Formula, Symmetry, Case, Method, Remark, Isotropic ²⁷Al hyperfine coupling a [MHz], Axial ²⁷Al hyperfine coupling b (A∥ = a + 2b) [MHz]
wurtzite AlN, P63mc, "C on N's site next to Mg on Al's site, charge -1, spin 1/2, about C3v symmetry, nucleus: Al with 4 N at 1.86 to 1.91 Å, 4.92 Å from the atom with the most spin, mean of 3 alike", DD-PBE0 on HSE06 geometries, the isotropic part lacks core polarization, 1.82, 0.46